| formula | space group | theory | conduction-band mass along the layers [mₑ] | electron density-of-states effective mass [mₑ] | 300 K effective density of conduction-band states N_C [cm^-3] | energy distance from the lowest conduction band to the next [eV] | effective mass of holes [mₑ] | hole mass m_h along the layers [mₑ] |
|---|---|---|---|---|---|---|---|---|
| PtTeSe4 | C2/m, monoclinic | r²SCAN+rVV10 | 0.36 | 0.86 | 2e+19 | 0.78 | 0.52 | 0.47 |